Compound; Symmetry; Case; Theory; Result
ZrFeRhGa; F-43m; -; MACE-MPA-0 (machine-learned potential); lowest ω_opt(Γ) (< 0 if imaginary) 156.4 cm⁻¹
Cd2SPo; I-42d; -; HSE06 hybrid DFT; effective mass of electrons 0.07 m_0
CdHg5SeTe5; P1; Cl substituting for Te (site 1 of 5), 1 in 10; DFT-LDA; computed HOMO-LUMO energy gap ΔE_HL 0.000 eV
Sr5SSe4; I4/mmm; neutral vacancy on the Se sublattice (site 1 of 2), 30-atom host supercell; r²SCAN+rVV10; "net μ_spin per cell 0.000 μ_B; maximum site-projected spin moment 0.000 μ_B"
NiPtHf2Si2; R3m; -; PET-OMat-S+D3(BJ) (machine-learned potential); "C44 86.50 GPa; Hill-averaged Poisson ratio 0.292; longitudinal sound speed in the polycrystalline material 5.160 km/s; transverse acoustic velocity v_T in polycrystalline form 2.799 km/s; Debye characteristic temperature from elastic data 361.6 K"
Ta4WC5; C2/m; (100) surface, 18.0 Å film; vdW-DF3-opt2; D(E) averaged from about 0.2 eV below to about 0.2 eV above E_F 0.380 states/eV per atom
In4Ag2PdBa; R-3m; (10-10) slab, 4.0-Å-thick slab; HSE06 hybrid DFT; computed energy band gap 0.00 eV
Al3NiCoRh; P3m1; -; MS-B86bl; "D(E) averaged from about 0.4 eV below to about 0.4 eV above E_F 0.323 states/eV per atom; DOS spin polarization near E_F 29.33 %; maximum site-projected spin moment 1.009 μ_B"
Si3C2Sn; P3m1; O substituting for C (site 2 of 4), 1 in 12; MACE-MPA-0 (machine-learned potential); substitutional energy -2.35 eV
LaTaGe; -; (100) film, about 8 Å thick (on the ordered crystal's own axes), with Y for the outermost La; DFT (PBEsol); D(E) averaged from about 0.2 eV below to about 0.2 eV above E_F 0.940 states/eV per atom
Nb4Ta2CN5; C2/m; (100) slab, 16.9-Å-thick slab; r2SCAN meta-GGA; specific surface energy 2.61 J m⁻²
AlAgYCa; F-43m; (110) slab, 7.7-Å-thick slab; EV93; computed energy band gap 0.00 eV